First-principles data

Compound, Symmetry, System, Theory, Remark, Result
LaNi4Ge, Cmmm, -, HSE06, -, D(E) averaged from about 0.4 eV below to about 0.4 eV above E_F 0.421 states/eV per atom
NiB, C2/m, -, HISS, -, D(E) averaged from about 0.4 eV below to about 0.4 eV above E_F 0.125 states/eV per atom
Al2PN, "P4/mmm, tetragonal", -, AM05, -, D(E) averaged from about 0.4 eV below to about 0.4 eV above E_F 0.176 states/eV per atom; maximum phonon frequency at Γ (simulation cell) 549.6 1/cm
ScTi, "P-6m2, hexagonal", superlattice with a 3 + 3 repeat, PBEsol, -, D(E) averaged from about 0.4 eV below to about 0.4 eV above E_F 1.434 states/eV per atom; spin polarization near the Fermi level -0.51 %; largest atomic spin magnetic moment 0.299 Bohr magnetons; direction-averaged ω_p 2.628 eV; intraband plasma energy for polarisation parallel to the basal plane 2.810 eV; unscreened plasma frequency along c 2.220 eV
BaPt4O8, "R-3m, rhombohedral", -, r2SCAN, "doubtful: a missing or small moment may come from starting with too little spin, or none", D(E) averaged from about 0.4 eV below to about 0.4 eV above E_F 0.623 states/eV per atom
As4Se7, "P-1, triclinic", -, LDA, -, D(E) averaged from about 0.4 eV below to about 0.4 eV above E_F 0.298 states/eV per atom
ordered Zr4Al0.5In0.5, "P4/m, tetragonal", -, PBEsol, -, D(E) averaged from about 0.4 eV below to about 0.4 eV above E_F 1.080 states/eV per atom; Hill shear modulus 39.49 GPa; isotropic Young's modulus in the Voigt–Reuss–Hill (VRH) scheme 104.7 GPa; maximum phonon frequency at Γ (simulation cell) 275.7 1/cm; mixing enthalpy with respect to I4/m Zr4Al and I4/m Zr4In -6.500 meV atom⁻¹; ν_H 0.326
Au3Sn6BiSb2, C2/m, -, r2SCAN, -, D(E) averaged from about 0.4 eV below to about 0.4 eV above E_F 0.440 states/eV per atom; maximum phonon frequency at Γ (simulation cell) 122.4 1/cm; mixing enthalpy with respect to R-3m AuSn2Sb and R-3m AuSn2Bi 0.835 meV atom⁻¹
Ti6Zn2AlIn3, I4mm, -, r2SCAN, -, D(E) averaged from about 0.4 eV below to about 0.4 eV above E_F 0.833 states/eV per atom; maximum phonon frequency at Γ (simulation cell) 292.3 1/cm; mixing enthalpy with respect to P4/mmm Ti3ZnAl2 and P4/mmm Ti3ZnIn2 6.522 meV atom⁻¹
In2Ga5N6Sb, "R3m, rhombohedral", -, PBEsol, -, D(E) averaged from about 0.4 eV below to about 0.4 eV above E_F 0.095 states/eV per atom
Ca3MgCuAg, I4/mmm, -, r2SCAN, -, D(E) averaged from about 0.4 eV below to about 0.4 eV above E_F 0.691 states/eV per atom; maximum phonon frequency at Γ (simulation cell) 205.1 1/cm; mixing enthalpy with respect to P4/mmm Ca3MgAg2 and P4/mmm Ca3MgCu2 6.778 meV atom⁻¹
MnIr3, "P4/mmm, tetragonal", -, HSE06, not the ground state, D(E) averaged from about 0.4 eV below to about 0.4 eV above E_F 0.713 states/eV per atom; largest atomic spin magnetic moment 3.992 Bohr magnetons
CaMgInZn3, I4/mmm, -, r2SCAN+SOC, doubtful, D(E) averaged from about 0.4 eV below to about 0.4 eV above E_F 0.283 states/eV per atom
Pt2Cu5Ag, "I4/mmm, tetragonal", -, LDA, -, D(E) averaged from about 0.4 eV below to about 0.4 eV above E_F 0.422 states/eV per atom
Ta2NbV3Mn6, Cmmm, +3% biaxial strain in the (010) plane, LDA, -, D(E) averaged from about 0.4 eV below to about 0.4 eV above E_F 0.624 states/eV per atom
W3Zn2CdGe6, "Fmmm, orthorhombic", -, r2SCAN, -, D(E) averaged from about 0.4 eV below to about 0.4 eV above E_F 0.574 states/eV per atom
PtRhCuAl3, I4/mmm, -, HSE06, -, D(E) averaged from about 0.4 eV below to about 0.4 eV above E_F 0.301 states/eV per atom; maximum phonon frequency at Γ (simulation cell) 338.0 1/cm
Zr4PtNi, P4/mmm, -, r2SCAN, -, D(E) averaged from about 0.4 eV below to about 0.4 eV above E_F 0.713 states/eV per atom; maximum phonon frequency at Γ (simulation cell) 230.2 1/cm
Hf2SnPtSe8, "P2/m, monoclinic", uniaxial strain ∥ [100]: +1.2%, LDA, -, D(E) averaged from about 0.4 eV below to about 0.4 eV above E_F 0.271 states/eV per atom
Ca2Au2Ag2Si3Ge, "C2, monoclinic", -, HSE06, -, D(E) averaged from about 0.4 eV below to about 0.4 eV above E_F 0.243 states/eV per atom; mixing enthalpy with respect to I-4m2 CaAuAgGe2 and I-4m2 CaAuAgSi2 0.354 meV atom⁻¹
Ga6N2P3As, "P3m1, trigonal", (0001)-plane biaxial strain: +3%, r2SCAN+rVV10+SOC, -, D(E) averaged from about 0.4 eV below to about 0.4 eV above E_F 0.046 states/eV per atom; strain energy 20.11 meV atom⁻¹; half-trace of the in-plane stress tensor (compression negative) 5.855 GPa
ordered Ta1.5Nb1.5C2, "Amm2, orthorhombic", -, AM05, -, D(E) averaged from about 0.4 eV below to about 0.4 eV above E_F 0.421 states/eV per atom; mixing enthalpy with respect to P4/mbm Nb3C2 and P4/mbm Ta3C2 -1.963 meV atom⁻¹
Ge2SnTe4, C2/m, -, LDA, -, D(E) averaged from about 0.4 eV below to about 0.4 eV above E_F 0.407 states/eV per atom
WRhO4, "Cmmm, orthorhombic", cell parameters taken from WCrO4, HSE06, -, D(E) averaged from about 0.4 eV below to about 0.4 eV above E_F 0.119 states/eV per atom
Ag3Cu2, "C2/m, monoclinic", -, HSE06, -, D(E) averaged from about 0.4 eV below to about 0.4 eV above E_F 0.227 states/eV per atom; maximum phonon frequency at Γ (simulation cell) 170.5 1/cm
Cd3N2, C2/m, on the lattice of Ca3N2, r2SCAN+D4, -, D(E) averaged from about 0.4 eV below to about 0.4 eV above E_F 0.200 states/eV per atom
BaTaO3, "P4/mmm, tetragonal", -, N12, -, D(E) averaged from about 0.4 eV below to about 0.4 eV above E_F 0.239 states/eV per atom
Hf2Zr8CuAu, I4/mmm, -, WC, -, D(E) averaged from about 0.4 eV below to about 0.4 eV above E_F 1.154 states/eV per atom
MnCo3B2, "Fmm2, orthorhombic", -, PBEsol, -, D(E) averaged from about 0.4 eV below to about 0.4 eV above E_F 0.872 states/eV per atom; spin polarization near the Fermi level -21.87 %; largest atomic spin magnetic moment 2.139 Bohr magnetons
VRuPt2, "P4/mmm, tetragonal", -, AM05, -, D(E) averaged from about 0.4 eV below to about 0.4 eV above E_F 1.023 states/eV per atom; spin polarization near the Fermi level 18.29 %; largest atomic spin magnetic moment 0.382 Bohr magnetons
AlGa3Sb2Bi2, "Fmm2, orthorhombic", -, PBEsol, -, D(E) averaged from about 0.4 eV below to about 0.4 eV above E_F 0.067 states/eV per atom; Hill shear modulus 25.67 GPa; isotropic Young's modulus in the Voigt–Reuss–Hill (VRH) scheme 65.09 GPa; maximum phonon frequency at Γ (simulation cell) 291.2 1/cm; mixing enthalpy with respect to P-4m2 Ga2SbBi and P-4m2 Al2SbBi 3.530 meV atom⁻¹; ν_H 0.268
TaNbCo4Al6, "I4/mmm, tetragonal", -, AM05, -, D(E) averaged from about 0.4 eV below to about 0.4 eV above E_F 0.525 states/eV per atom